formula; space group; method; result
SrB2C2; I4/mcm; r²SCAN; "electron mass (in the ab plane) 0.68 m_e; electron mass (along c) 1.4 m_e"
Co6OF11; P1; r2SCAN+U; electron mass (along [1−10]) 13 m_e
FeGaF5; Immm; r2SCAN+U; "electron mass (along a) 0.48 m_e; electron mass (along b) 0.50 m_e; electron mass (along c) 0.57 m_e"
Y3ZrO6; R-3; r²SCAN; "electron mass (in the ab plane) 2.1 m_e; electron mass (along c) 1.8 m_e"
InVO(PO4); P-1; r2SCAN+U; "electron mass (at 16° from a) 3.4 m_e; electron mass (at 9° from b) 10 m_e; electron mass (at 13° from the normal to the ab plane) 29 m_e"
C8H24InPSi2; P-1; r2SCAN+rVV10; "electron mass (at 17° from [011]) 0.52 m_e; electron mass (at 25° from [1−11]) 0.59 m_e; electron mass (at 17° from [10−1]) 0.65 m_e"
C16H26Cl2N2O16; P-1; r2SCAN+rVV10; "electron mass (at 15° from [1−10]) 7.4 m_e; electron mass (at 10° from [110]) 17 m_e; electron mass (at 16° from the normal to the ab plane) 22 m_e"
Fe13O15; P-1; r2SCAN+U; electron mass (along a) 13 m_e
Ag5Cr2F12; C2/m; r2SCAN+U; "electron mass (along a) 3.7 m_e; electron mass (along b) 7.0 m_e"
CaEuBr4; P2/m; r2SCAN+rVV10; "electron mass (along b) 0.55 m_e; electron mass (at 4° from the normal to the ab plane) 0.75 m_e; electron mass (at 4° from a) 1.1 m_e"
PtIrI6Br; P312; r2SCAN+rVV10; "electron mass (in the ab plane) 2.1 m_e; electron mass (along c) 1.2 m_e"
Tl5AtF8; I-4; r²SCAN; "electron mass (in the ab plane) 1.5 m_e; electron mass (along c) 1.6 m_e"
C11H13ON4Cl; P1; r2SCAN+rVV10; "electron mass (at 16° from [110]) 2.1 m_e; electron mass (at 22° from a) 3.1 m_e"
RbRhSe2; R-3m; r²SCAN; "electron mass (in the ab plane) 0.30 m_e; electron mass (along c) 0.58 m_e"
C11H11N5O7; P-1; r2SCAN+rVV10; "electron mass (at 3° from a) 7.8 m_e; electron mass (at 4° from b) 20 m_e"
Li4GdUO6; C2; r2SCAN+U; "electron mass (along b) 8.1 m_e; electron mass (along a) 26 m_e"
Ag(O2)F2; C2/m; r2SCAN+rVV10; electron mass (along b) 1.3 m_e
C10H5BrCl2N2; P21; r2SCAN+rVV10; "electron mass (along b) 3.0 m_e; electron mass (at 22° from [101]) 13 m_e; electron mass (at 3° from [10−1]) 31 m_e"
AgSb(PO4)2; P-3; r²SCAN; "electron mass (in the ab plane) 0.57 m_e; electron mass (along c) 0.54 m_e"
VOBr2; Immm; r2SCAN+U+rVV10; "electron mass (along a) 0.24 m_e; electron mass (along b) 0.43 m_e"
TlSb4F13; I-4; r²SCAN; "electron mass (in the ab plane) 1.1 m_e; electron mass (along c) 2.8 m_e"
CaV2O5; Pmmn; r2SCAN+U; "electron mass (along a) 1.4 m_e; electron mass (along c) 28 m_e"
KCaBiCl6; P-31c; r2SCAN+rVV10; "electron mass (in the ab plane) 2.4 m_e; electron mass (along c) 7.0 m_e"
SrLa2O4; Pnma; r²SCAN; "electron mass (along c) 0.93 m_e; electron mass (along a) 1.4 m_e; electron mass (along b) 1.7 m_e"
BaNb3O7N; Cm; r²SCAN; "electron mass (along b) 0.47 m_e; electron mass (along c) 0.98 m_e"
Cs3KZn2H8; P-3m1; r²SCAN; "electron mass (in the ab plane) 0.56 m_e; electron mass (along c) 0.48 m_e"
SrMg30FeO32; P4/mmm; r2SCAN+U; "electron mass (in the ab plane) 0.37 m_e; electron mass (along c) 0.39 m_e"
Li5AgCl6; C2/m; r²SCAN; "electron mass (at 8° from [101]) 0.54 m_e; electron mass (along b) 0.61 m_e; electron mass (at 8° from [10−1]) 0.68 m_e"
NaSbTeS; R3m; r2SCAN+rVV10; "electron mass (in the ab plane) 0.15 m_e; electron mass (along c) 1.5 m_e"
Tl2Ca4O6(CO3); Imm2; r²SCAN; "electron mass (along b) 0.52 m_e; electron mass (along a) 0.64 m_e; electron mass (along c) 0.66 m_e"
Ba2CuO2F; R-3m; r²SCAN; "electron mass (in the ab plane) 1.0 m_e; electron mass (along c) 1.6 m_e"
K4Mg2PbSn; Amm2; r²SCAN; "electron mass (along a) 0.13 m_e; electron mass (along b) 0.24 m_e; electron mass (along c) 0.70 m_e"